Calculated properties

rev-vdW-DF2 run on hydroxylated α-cristobalite SiO2(101) (single silanols, 4.9 OH/nm²), band of the Si-O stretch of OH bonded to Hf and Si (mixed with the motion of the slab's own bonds; one mode per cell) at the reacting site before the step O-HfCl3* + H2S → O-HfCl2(SH)* + HCl (earlier: HfCl4 binds at O-H and loses Cl as HCl), lateral cell size 1.6 nm² finished: average length of the stretching bonds = 1.688 Å